DFT results

ordered GeSe$_{0.75}$S$_{0.25}$ (space group No. 2), phosphorus replacing sulfur (P$_{\mathrm{S}}$), chemically ordered alloy by DD-RSH-CAM → distance from the P atom to its nearest neighbour, Ge (charge 0) 2.45 Å, displacement of the P atom from the lattice site (charge 0) 0.19 Å, distance from the P atom to its nearest neighbour, Ge (charge -1) 2.44 Å, displacement of the P atom from the lattice site (charge -1) 0.16 Å